DFT results

When Cs2PdAt2Cl4 (I4/mmm) is calculated with r2SCAN+rVV10 shifted to the HSE06 gap, the onset of direct absorption at 10 per μm is 1.90 eV and the efficiency of an ideal solar cell 0.5 μm thick by direct absorption is 23.0 %.

We ran r2SCAN shifted to the HSE06 gap on In3Sb5O12 (I-43m) and found that its onset of direct absorption at 10 per μm is 3.95 eV, its direct absorption at 589 nm is 0.00 per μm and its efficiency of an ideal solar cell 0.5 μm thick by direct absorption is 0.9 %.

When Cs2CaGeCl6 (Fm-3m) is calculated with r2SCAN+rVV10 shifted to the HSE06 gap, the onset of direct absorption at 10 per μm is 4.92 eV, the direct absorption at 589 nm is 0.00 per μm and the efficiency of an ideal solar cell 0.5 μm thick by direct absorption is 0.0 %.

We ran r2SCAN+rVV10 shifted to the HSE06 gap on C30H30O4 (P-1) and found that its onset of direct absorption at 10 per μm is 1.81 eV and its efficiency of an ideal solar cell 0.5 μm thick by direct absorption is 14.2 %.

When Ba6ZrO8 (Fm-3m) is calculated with r2SCAN shifted to the HSE06 gap, the onset of direct absorption at 10 per μm is 4.71 eV, the direct absorption at 589 nm is 0.00 per μm and the efficiency of an ideal solar cell 0.5 μm thick by direct absorption is 0.0 %.

We ran r2SCAN+rVV10 shifted to the HSE06 gap on Fr2NaTbI6 (Fm-3m) and found that its onset of direct absorption at 10 per μm is 4.53 eV, its direct absorption at 589 nm is 0.00 per μm and its efficiency of an ideal solar cell 0.5 μm thick by direct absorption is 0.0 %.

We ran r2SCAN shifted to the HSE06 gap on Ca3NF3 (Pm-3m) and found that its onset of direct absorption at 10 per μm is 3.83 eV, its direct absorption at 589 nm is 0.00 per μm and its efficiency of an ideal solar cell 0.5 μm thick by direct absorption is 1.5 %.

We ran r2SCAN+rVV10 shifted to the HSE06 gap on Fr2NaScI6 (Fm-3m) and found that its onset of direct absorption at 10 per μm is 3.75 eV, its direct absorption at 589 nm is 0.00 per μm and its efficiency of an ideal solar cell 0.5 μm thick by direct absorption is 1.2 %.

We ran r2SCAN shifted to the HSE06 gap on Ba4NpHf3O12 (Im-3m) and found that its onset of direct absorption at 10 per μm is 6.55 eV, its direct absorption at 589 nm is 0.00 per μm and its efficiency of an ideal solar cell 0.5 μm thick by direct absorption is 0.1 %.

When K2ScGaF6 (Fm-3m) is calculated with r2SCAN shifted to the HSE06 gap, the onset of direct absorption at 10 per μm is 5.30 eV, the direct absorption at 589 nm is 0.00 per μm and the efficiency of an ideal solar cell 0.5 μm thick by direct absorption is 0.0 %.

When Rb2NaIrH6 (Fm-3m) is calculated with r2SCAN shifted to the HSE06 gap, the onset of direct absorption at 10 per μm is 4.87 eV, the direct absorption at 589 nm is 0.00 per μm and the efficiency of an ideal solar cell 0.5 μm thick by direct absorption is 0.0 %.

When cubic perovskite cesium strontium chloride is calculated with r2SCAN+rVV10 shifted to the HSE06 gap, the onset of direct absorption at 10 per μm is 7.45 eV, the direct absorption at 589 nm is 0.00 per μm and the efficiency of an ideal solar cell 0.5 μm thick by direct absorption is 0.0 %.

We ran r2SCAN shifted to the HSE06 gap on Ba2AmTiO6 (Fm-3m) and found that its onset of direct absorption at 10 per μm is 4.04 eV, its direct absorption at 589 nm is 0.00 per μm and its efficiency of an ideal solar cell 0.5 μm thick by direct absorption is 3.6 %.

We ran r2SCAN+rVV10 shifted to the HSE06 gap on ZrIBr2 (Ama2) and found that its onset of direct absorption at 10 per μm is 0.96 eV and its efficiency of an ideal solar cell 0.5 μm thick by direct absorption is 20.1 %.

We ran r2SCAN+U shifted to the HSE06 gap on Rb2LiUBr6 (Fm-3m) and found that its onset of direct absorption at 10 per μm is 3.01 eV, its direct absorption at 589 nm is 0.00 per μm and its efficiency of an ideal solar cell 0.5 μm thick by direct absorption is 5.0 %.

We ran r2SCAN+U+rVV10 shifted to the HSE06 gap on Rb6MnCl8 (Fm-3m) and found that its onset of direct absorption at 10 per μm is 6.79 eV, its direct absorption at 589 nm is 0.00 per μm and its efficiency of an ideal solar cell 0.5 μm thick by direct absorption is 0.0 %.

We ran r2SCAN shifted to the HSE06 gap+SOC on KCaIrH6 (F-43m) and found that its onset of direct absorption at 10 per μm is 5.48 eV, its direct absorption at 589 nm is 0.00 per μm and its efficiency of an ideal solar cell 0.5 μm thick by direct absorption is 0.0 %.

When Cs2CaCdCl6 (Fm-3m) is calculated with r2SCAN+rVV10 shifted to the HSE06 gap, the onset of direct absorption at 10 per μm is 6.41 eV, the direct absorption at 589 nm is 0.00 per μm and the efficiency of an ideal solar cell 0.5 μm thick by direct absorption is 0.0 %.

When Cs2LiCmAt6 (Fm-3m) is calculated with r2SCAN+rVV10 shifted to the HSE06 gap, the onset of direct absorption at 10 per μm is 4.53 eV, the direct absorption at 589 nm is 0.00 per μm and the efficiency of an ideal solar cell 0.5 μm thick by direct absorption is 0.9 %.

We ran r2SCAN+rVV10 shifted to the HSE06 gap on Rb2KGdCl6 (Fm-3m) and found that its onset of direct absorption at 10 per μm is 7.29 eV, its direct absorption at 589 nm is 0.00 per μm and its efficiency of an ideal solar cell 0.5 μm thick by direct absorption is 0.0 %.

We ran r2SCAN shifted to the HSE06 gap on LiCaRhH6 (F-43m) and found that its onset of direct absorption at 10 per μm is 5.43 eV, its direct absorption at 589 nm is 0.00 per μm and its efficiency of an ideal solar cell 0.5 μm thick by direct absorption is 0.0 %.

When Tl3Co(NO2)6 (thallium cobaltinitrite) (Fm-3) is calculated with r2SCAN+U shifted to the HSE06 gap, the onset of direct absorption at 10 per μm is 3.27 eV, the direct absorption at 589 nm is 0.00 per μm and the efficiency of an ideal solar cell 0.5 μm thick by direct absorption is 3.5 %.

When Cs3TeF (Pm-3m) is calculated with r2SCAN+rVV10 shifted to the HSE06 gap, the onset of direct absorption at 10 per μm is 3.56 eV, the direct absorption at 589 nm is 0.00 per μm and the efficiency of an ideal solar cell 0.5 μm thick by direct absorption is 2.9 %.

We ran r2SCAN shifted to the HSE06 gap on Sr2IrTaO6 (Fm-3m) and found that its onset of direct absorption at 10 per μm is 4.66 eV, its direct absorption at 589 nm is 0.00 per μm and its efficiency of an ideal solar cell 0.5 μm thick by direct absorption is 0.1 %.